Crystal, Symmetry, Functional, Result
trigonal strontium thorium copper germanide (SrThCu₂Ge₂), P3̄m1, r2SCAN, nearest-neighbour bond length d(Cu–Ge) 2.47 Å; nearest-neighbour bond length d(Th–Ge) 3.11 Å; nearest-neighbour bond length d(Sr–Cu) 3.34 Å
CuBi₂Sr₂O₆ (Bi2201), Cccm, r2SCAN+U+rVV10, nearest-neighbour bond length d(Cu–O) 1.87 Å; nearest-neighbour bond length d(Bi–O) 2.02 Å; nearest-neighbour bond length d(Sr–O) 2.54 Å
Tl2CaMnCl6, R-3, r2SCAN+U+rVV10, nearest-neighbour bond length d(Mn–Cl) 2.52 Å; nearest-neighbour bond length d(Ca–Cl) 2.69 Å; nearest-neighbour bond length d(Tl–Cl) 3.19 Å
monoclinic Na₇Y₂P₇O₂₄, P2/c, r2SCAN, nearest-neighbour bond length d(P–O) 1.49 Å; nearest-neighbour bond length d(Y–O) 2.18 Å; nearest-neighbour bond length d(Na–O) 2.26 Å
trigonal zirconium oxide (Zr₂O), P312, r2SCAN, nearest-neighbour bond length d(Zr–O) 2.24 Å
YCo3O6, C2/m, r2SCAN+U, nearest-neighbour bond length d(Co–O) 1.91 Å; nearest-neighbour bond length d(Y–O) 2.27 Å
trigonal potassium strontium promethium bromide (KSrPmBr₆), P3̄1c, r2SCAN+rVV10, nearest-neighbour bond length d(Pm–Br) 2.87 Å; nearest-neighbour bond length d(Sr–Br) 3.03 Å; nearest-neighbour bond length d(K–Br) 3.25 Å
tetragonal Sc-Zr-Ga compound Sc₂ZrGa₂, P4/mbm, r2SCAN, d_NN(Ga–Ga) 2.65 Å; nearest-neighbour bond length d(Sc–Ga) 2.78 Å; nearest-neighbour bond length d(Zr–Ga) 2.99 Å
orthorhombic nickel cobalt vanadium oxide (Ni₂CoV₂O₈), Cmce, r2SCAN+U, nearest-neighbour bond length d(V–O) 1.70 Å; nearest-neighbour bond length d(Ni–O) 2.01 Å; nearest-neighbour bond length d(Co–O) 2.05 Å
orthorhombic Ni-Ru compound NiRu₅, Amm2, r2SCAN, nearest-neighbour bond length d(Ni–Ru) 2.59 Å; d_NN(Ru–Ru) 2.60 Å
tetragonal CoRb₅O₂Se, P4/mmm, r2SCAN+rVV10, nearest-neighbour bond length d(Co–O) 1.73 Å; nearest-neighbour bond length d(Rb–O) 2.76 Å; nearest-neighbour bond length d(Rb–Se) 3.65 Å
triclinic Mg₂Li₂Si₄O₁₁, P1̄, r2SCAN, nearest-neighbour bond length d(Si–O) 1.58 Å; nearest-neighbour bond length d(Li–O) 1.92 Å; nearest-neighbour bond length d(Mg–O) 1.98 Å
tetragonal Ta-Pt-Ga compound TaPt₉Ga₂, P4/mmm, r2SCAN, nearest-neighbour bond length d(Pt–Ga) 2.71 Å; d_NN(Pt–Pt) 2.76 Å; nearest-neighbour bond length d(Ta–Pt) 2.76 Å
TlS3Cl, P-1, r2SCAN+rVV10, d_NN(S–S) 2.06 Å; nearest-neighbour bond length d(Tl–Cl) 2.91 Å
monoclinic sodium lead oxide (Na₂PbO₃), C2/m, r2SCAN, nearest-neighbour bond length d(Pb–O) 2.20 Å; nearest-neighbour bond length d(Na–O) 2.33 Å
Na2Co(SO4)2·4H2O, P21/c, r2SCAN+U, nearest-neighbour bond length d(H–O) 0.98 Å; nearest-neighbour bond length d(S–O) 1.47 Å; nearest-neighbour bond length d(Co–O) 2.09 Å; nearest-neighbour bond length d(Na–O) 2.35 Å